Simulation summary

compound	symmetry	system	functional	remark	result
β-gallium sesquioxide	-	Fe dopant on a Ga site adjacent to a Si dopant on a Ga site (Fe_Ga–Si_Ga), most stable configuration of each charge state	r2SCAN	not checked against measurements	defect relaxation volume for q = 0 0.1 Å³
sapphire (aluminum(III) oxide)	-	Hf dopant on an Al site adjacent to a La dopant on an Al site (Hf_Al–La_Al), most stable configuration of each charge state	HSE06	not checked against measurements	relaxation volume of the defect with charge +1, electron chemical potential at the VBM 28.4 Å³; ΔV_rel (q = +1, E_F = E_C) 36.6 Å³; biaxial strain coefficient of the formation energy ((001) plane, tensile strain positive) in charge state +1, Fermi energy at the valence-band maximum -812 meV/%; first derivative of the defect formation energy with respect to tensile strain, [100] uniaxial stress, q = +1, Fermi level pinned at the top of the valence band -284 meV/%
elemental silicon	-	substitutional Bi adjacent to substitutional Se (Bi_Si–Se_Si), most stable configuration of each charge state	DD-r2SCAN	-	defect relaxation volume for q = 0 18.0 Å³; dE_f/dε for biaxial strain in the (001) plane, tension positive, q = 0 -141 meV/%; strain derivative of the defect formation energy for uniaxial stress along [110] (tensile strain positive), charge state 0, minimum over defect orientations -91 meV/%; rate of change of the formation energy with uniaxial-stress tensile strain along [110], q = 0, highest value over orientations -41 meV/%
monoclinic ZrO2	P21/c	Al on Zr's site next to Ge on Zr's site, in its lowest form at each charge	HSE06	not checked against measurements	relaxation volume of the defect with charge -1, electron chemical potential at the VBM -5.9 Å³; ΔV_rel (q = -1, E_F = E_C) -5.3 Å³; biaxial strain coefficient of the formation energy ((001) plane, tensile strain positive) in charge state -1, Fermi energy at the valence-band maximum 268 meV/%; first derivative of the defect formation energy with respect to tensile strain, [100] uniaxial stress, q = -1, Fermi level pinned at the top of the valence band 25 meV/%
gallium monoarsenide	-	Se dopant on an As site (Se_As), most stable configuration of each charge state	DD-r2SCAN	-	relaxation volume of the defect with charge +1, electron chemical potential at the VBM 4.1 Å³; ΔV_rel (q = +1, E_F = E_C) 22.3 Å³; biaxial strain coefficient of the formation energy ((001) plane, tensile strain positive) in charge state +1, Fermi energy at the valence-band maximum -22 meV/%; first derivative of the defect formation energy with respect to tensile strain, [110] uniaxial stress, q = +1, Fermi level pinned at the top of the valence band -11 meV/%
zinc-blende ZnS	F-43m	Pb on Zn's site, in its lowest form at each charge	r2SCAN	not checked against measurements	relaxation volume of the defect with charge +2, electron chemical potential at the VBM 23.5 Å³; ΔV_rel (q = +2, E_F = E_C) 42.3 Å³; biaxial strain coefficient of the formation energy ((001) plane, tensile strain positive) in charge state +2, Fermi energy at the valence-band maximum -93 meV/%; first derivative of the defect formation energy with respect to tensile strain, [110] uniaxial stress, q = +2, Fermi level pinned at the top of the valence band -48 meV/%
MgO	Fm-3m	Ga on Mg's site next to interstitial H, in its lowest form at each charge	HSE06	not checked against measurements	relaxation volume of the defect with charge -2, electron chemical potential at the VBM 26.2 Å³; ΔV_rel (q = -2, E_F = E_C) 5.6 Å³; biaxial strain coefficient of the formation energy ((001) plane, tensile strain positive) in charge state -2, Fermi energy at the valence-band maximum -372 meV/%; rate of change of the formation energy with uniaxial-stress tensile strain along [110], q = -2, Fermi energy at the valence band edge, lowest value over orientations -178 meV/%; max. dE_f/dε over orientations (uniaxial stress ∥ [110], tensile ε > 0, q = -2, E_F = E_VBM) -177 meV/%
NbN	P-6m2	C migration by the interstitial mechanism, at rest C takes a site of N and pushes that atom out, at the highest saddle for diffusion within the (001) plane, C next to 2 N	r2SCAN	rough, from a coarse k-mesh	relaxation volume 6.9 Å³